crystal, system, theory, remark, shortest Hf–O bond [Å], longest Hf–O bond length [Å], r(Hf_surf–O_ads) [Å]
hydroxylated monoclinic HfO2 (-111) facet with 2.3 terminal OH and 2.3 μ-OH groups per nm², "surface Hf atom (bonded to 6 O, and to O of the adsorbate; 2.0 Å below the adsorbate-free surface's top heavy atom; one of 2 alike) beside intact adsorbed Hf(OMe)4, areal coverage of 0.76 per square nanometer", r2SCAN+rVV10, a bond of the surface opens, 2.03, 2.20, 2.12